Simulation summary

1. Rb2BaCaCl6 in P21/c: r²SCAN+rVV10 valence-band separation Ev1 − Ev2 0.00 eV
2. In₁₂Ga₄Ir₂O₁₅ in Pnn2, No. 34: r²SCAN valence-band separation Ev1 − Ev2 0.00 eV
3. C₅H₁₀N₂O₈Zn in P1̄, No. 2: r²SCAN+rVV10 valence-band separation Ev1 − Ev2 0.04 eV
4. RbYZnCl₆ in P3̄1c, No. 163: r²SCAN+rVV10 valence-band separation Ev1 − Ev2 0.00 eV
5. Ga₈SbAs₇ in F4̄3m, No. 216: r²SCAN valence-band separation Ev1 − Ev2 0.00 eV
6. Li₂HfTiRh₂Sn₂ in P4̄m2, No. 115: r²SCAN valence-band separation Ev1 − Ev2 0.01 eV
7. Ca2PdSnO6 in P21/c: r²SCAN valence-band separation Ev1 − Ev2 0.00 eV
8. BaSrSi in F4̄3m, No. 216: r²SCAN valence-band separation Ev1 − Ev2 0.00 eV
9. CsKTiSe3 in C2/m: r²SCAN+rVV10 valence-band separation Ev1 − Ev2 0.00 eV
10. InTa₇O₁₉ in P6̄c2, No. 188: r²SCAN valence-band separation Ev1 − Ev2 0.00 eV
11. HoHP4O12 in P21/c: r²SCAN valence-band separation Ev1 − Ev2 0.00 eV
12. C15H14Br2N2O3 in P-1: r²SCAN+rVV10 valence-band separation Ev1 − Ev2 0.00 eV
13. Sr₂GeI₆ in R3̄m, No. 166: r²SCAN+rVV10 valence-band separation Ev1 − Ev2 0.68 eV
14. BaAu2SnSe4 in I222: r²SCAN+rVV10 valence-band separation Ev1 − Ev2 1.21 eV
15. CsB₅O₈ in P2₁/c, No. 14: r²SCAN valence-band separation Ev1 − Ev2 0.00 eV
16. HgBeTe2 in Pna21: r²SCAN+rVV10 valence-band separation Ev1 − Ev2 0.01 eV
17. Rb2B2S5 in Pnma: r²SCAN+rVV10 valence-band separation Ev1 − Ev2 0.00 eV
18. HgZnS2 in R3m: r²SCAN valence-band separation Ev1 − Ev2 0.00 eV
19. LaTe₂ in Immm, No. 71: r²SCAN+rVV10 valence-band separation Ev1 − Ev2 0.06 eV
20. HfO₂ in Pbcn, No. 60: r²SCAN valence-band separation Ev1 − Ev2 0.00 eV
21. CsGaSb₂ in C2/c, No. 15: r²SCAN+rVV10 valence-band separation Ev1 − Ev2 0.08 eV
22. Sr₂GeS₄ in Ama2, No. 40: r²SCAN+rVV10 valence-band separation Ev1 − Ev2 0.00 eV
23. FrK₄H₅ in C2/m, No. 12: r²SCAN+rVV10 valence-band separation Ev1 − Ev2 0.23 eV
24. NaLiSiF₆ in P312, No. 149: r²SCAN valence-band separation Ev1 − Ev2 0.00 eV
25. TlAuCl4 in C2/c: r²SCAN+rVV10 valence-band separation Ev1 − Ev2 0.00 eV
26. SrAsO3 in Cm: r²SCAN valence-band separation Ev1 − Ev2 1.30 eV
27. AcWN₃ in R3c, No. 161: r²SCAN valence-band separation Ev1 − Ev2 0.12 eV
28. C16H18ClNO in P-1: r²SCAN+rVV10 valence-band separation Ev1 − Ev2 0.00 eV
29. BaCrO₄ in P2₁/c, No. 14: r²SCAN valence-band separation Ev1 − Ev2 0.00 eV
30. CsAg₂Br₂Cl in Cmcm, No. 63: r²SCAN+rVV10 valence-band separation Ev1 − Ev2 0.00 eV
31. C₁₄H₁₃ClO₄ in P1̄, No. 2: r²SCAN+rVV10 valence-band separation Ev1 − Ev2 0.10 eV
32. KICl4 in I4/mcm: r²SCAN+rVV10 valence-band separation Ev1 − Ev2 0.00 eV